Computed values

We ran DFT-PBEsol on VHf3O8 (C2/m, #12) (+3% [010] uniaxial strain, lateral dimensions fixed) and found that its maximum local spin moment is 0.815 Bohr magnetons and its uniaxial stress (tension positive) is 11.93 GPa.
When ordered In0.5Sc0.5N (P3m1, #156) is calculated with PW91, the direction-averaged hole mass mh (harmonic mean) is 0.759 mₑ.